With PBE0-D3(BJ) on r2SCAN+rVV10 geometries, we obtain for the reaction Si-C + HBr → Si-Br + H-C of one molecule with one Si-C bond in Si36N22C28H54 model of a-SiCN:H at 39 at% H (at one 1.89 Å bond picked for a low transition state, with the attacked Si bonded to 1 H, 2 N and 1 C, and the leaving C to 1 H and 3 Si at angles of 99°, 112° and 124° to the bond) (remark: the glass is a bond-switching model; the highest of 2 saddles) a calculated supercell bandgap at the Γ point in the transition state of 5.66 eV.